InZn2CuSe4 (I-42m, #121), pressurized to 1.5 GPa / GGA-PBE / relative volume variation -2.538 %
ZnSnSSe (P-6m2, #187), pressurized to 4 GPa / rev-vdW-DF2 / relative volume variation -14.63 %
PbCdTe2 (P3m1), at 1.5 GPa / LDA / relative volume variation -4.098 %
Ni2Pd (P6_3/mmc, #194), pressurized to 7.5 GPa / GGA-PBEsol / relative volume variation -3.439 %
WS3 (tungsten trisulfide) (P6/mmm, #191), pressurized to 2 GPa / GGA-PBEsol / relative volume variation -2.467 %
SrGeO3 (strontium germanate) (R32, #155), pressurized to 15 GPa / GGA-PBE / relative volume variation -9.524 %
3R-MoSSe (R3m, #160), pressurized to 1 GPa / PBE+D3(BJ) / relative volume variation -1.835 %
Ba2TiNbO6 (P4/mmm), at 2.5 GPa / GGA-PBEsol / relative volume variation -1.329 %
Cd2Li2NAs (R3m, #160), pressurized to 5 GPa / GGA-PBEsol / relative volume variation -6.293 %
Ga7Te10 (R32, #155), pressurized to 6 GPa / r²SCAN / relative volume variation -15.25 %
Ta2HfC2Si (P-3m1, #164), pressurized to 10 GPa / r²SCAN / relative volume variation -4.086 %
CdMg2Cu3Sb4 (P-42m, #111), pressurized to 2 GPa / GGA-PBEsol / relative volume variation -3.179 %